compound & space group & case & lab value & method & remark & static dielectric constant ε$_0$ \\
\hline
anatase-type O$_2$Zr & - & - & O2Zr (phase not stated): static permittivity = 25 (approximate value) & DFT-r2SCAN & - & 15 \\
ScInGa2O6 & P-3m1 & -1% biaxial strain in the (10-10) plane & - & DFT-PBEsol & - & 18 \\
Ba2TiSnO6 & Fm-3m & +2.4% biaxial strain in the (001) plane, other dimensions held & - & DFT-PBEsol & - & 50 \\
Janus SnSSe & P3m1 & +3.6% uniaxial strain along [11-20] & - & r2SCAN+D3(BJ) & - & 16 \\
AlGa$_2$InP$_4$ & Amm2 & (100) in-plane biaxial strain of -3%, no out-of-plane cell relaxation & - & DFT-PBEsol & doubtful & 12 \\
GeHfO$_6$Sr$_2$ & Fm$\bar{3}$m & - & - & DFT-PBE & - & 31 \\
Al3InAs4 & P-43m & +0.5% uniaxial strain along [110] & - & DFT-PBE & doubtful & 13 \\
Cd$_2$SSe & P3m1 & (0001) biaxial strain, ε = -2.4% & - & DFT-PBE & doubtful & 11 \\